Calculated properties

Mg3 N4 Si1 Sr1 [I4₁/a, #88], V_Si by r2SCAN with HSE06 band edges -> no. of unpaired e⁻ (charge -2) 2, no. of unpaired e⁻ (charge -3) 1, no. of unpaired e⁻ (charge -4) 0.00
Al1 La1 O3 [Cmcm, #63], V_Al, 4c (0, 0.41, 0.25) by r2SCAN with HSE06 band edges -> no. of unpaired e⁻ (charge +3) 0.00, no. of unpaired e⁻ (charge +2) 1, no. of unpaired e⁻ (charge +1) 2, no. of unpaired e⁻ (charge -2) 1, no. of unpaired e⁻ (charge -3) 0.00
K2LiInAs2 [Cmce], C on As's site, site 8e at 0.25 0.4 0.25 by r2SCAN+rVV10 with HSE06 band edges -> no. of unpaired e⁻ (charge +1) 2, no. of unpaired e⁻ (charge 0) 1, no. of unpaired e⁻ (charge -1) 0.00
Cu2MgTiS4 [I-42m], Zn on Cu's site by r2SCAN with HSE06 band edges (remark: further charges may be stable) -> no. of unpaired e⁻ (charge +1) 0.00, no. of unpaired e⁻ (charge 0) 1